{"compound": "SbBiSe2Te", "space_group": "R3m", "method": "r2SCAN+D3(BJ)", "me* [mₑ]": 0.22}
{"compound": "Ti2ZrHfS8", "space_group": "Pm", "system": "-2.4% (001) biaxial strain", "method": "GFN1-xTB (tight binding)", "remark": "doubtful: it relaxed to a cell whose proportions differ from the given one's by over 8%", "me* [mₑ]": 5.54}
{"compound": "InGa2Al3N6", "space_group": "Cm", "system": "+2.4% biaxial strain in the (010) plane", "method": "DFT-PBE", "me* [mₑ]": 0.19}
{"compound": "SnSi4C5", "space_group": "P3m1", "system": "+1.5% biaxial strain in the (0001) plane", "method": "DFT-PBEsol", "me* [mₑ]": 0.33}
{"compound": "LaNbO4", "space_group": "P-4m2", "system": "at 12 GPa", "method": "DFT-PBE", "remark": "doubtful", "me* [mₑ]": 0.81}
{"compound": "ordered AlP0.75As0.25", "space_group": "P-4m2", "method": "mBJ", "me* [mₑ]": 0.35}
{"compound": "ScLa2AlO6", "space_group": "R3", "method": "DFT-r2SCAN", "me* [mₑ]": 1.06}
{"compound": "Ta2PbBa3O9", "space_group": "P63/mmc", "method": "DFT-PBEsol", "remark": "doubtful", "me* [mₑ]": 1.22}
{"compound": "SnCaSe2", "space_group": "R-3m", "system": "+1.5% (11-20) biaxial strain", "method": "DFT-PBE", "me* [mₑ]": 0.20}
{"compound": "PbSrAsI", "space_group": "R3m", "method": "GLLB-SC", "me* [mₑ]": 0.37}
{"compound": "ordered Ga0.75Al0.25P", "space_group": "Cm", "system": "+1.5% (001) biaxial strain", "method": "MS2", "me* [mₑ]": 0.27}
{"compound": "PtHfS2Se2", "system": "ultrathin sheet", "method": "DFT (LDA)", "me* [mₑ]": 0.38}
{"compound": "ordered GaTe0.125Se0.875", "space_group": "P3m1", "system": "(0001) plane strained biaxially by -2.4%, remaining dimensions unchanged", "method": "PBEsol+D3", "me* [mₑ]": 0.32}
{"compound": "B1 sodium bromide", "system": "-3.6% (001) biaxial strain", "method": "AM05", "me* [mₑ]": 0.32}
{"compound": "PZT 50/50", "space_group": "Pmm2", "system": "-1.2% (010) biaxial strain", "method": "DFT-PBE", "remark": "doubtful", "me* [mₑ]": 1.13}
{"compound": "ordered Sn0.5Si0.5O2", "space_group": "P2", "method": "DFT-PBEsol", "me* [mₑ]": 0.48}
{"compound": "Hf2N2Se", "space_group": "P-3m1", "system": "cell parameters taken from Hf2N2S", "method": "DFT-PBEsol", "me* [mₑ]": 0.42}
{"compound": "Li2PNbS6", "space_group": "R3", "system": "uniaxial [1-100] strain of +2%, laterally clamped", "method": "optB88-vdW", "me* [mₑ]": 1.35}
{"compound": "ordered Sc0.75In0.25N", "space_group": "R-3m", "method": "LDA (VWN)", "me* [mₑ]": 0.42}
{"compound": "ordered WSe0.5Te1.5", "space_group": "P-3m1", "method": "DFT (LDA)", "remark": "doubtful", "me* [mₑ]": 0.57}
{"compound": "Ge4SSe2Te", "space_group": "Pm", "method": "r2SCAN+rVV10", "remark": "doubtful", "me* [mₑ]": 0.28}
{"compound": "ordered Hf0.4Zr0.6O2", "space_group": "R-3m", "system": "uniaxially strained by -2% along [0001]", "method": "LAK", "me* [mₑ]": 1.05}
{"compound": "Ge2Sc2Te5", "space_group": "P-3m1", "system": "uniaxially strained by +1% along [1-100]", "method": "rVV10", "remark": "doubtful", "me* [mₑ]": 0.49}
{"compound": "ordered GaP0.5As0.5", "space_group": "P3m1", "system": "[11-20]–[1-100] shear strain: +4.5%", "method": "DFT-PBEsol", "me* [mₑ]": 0.16}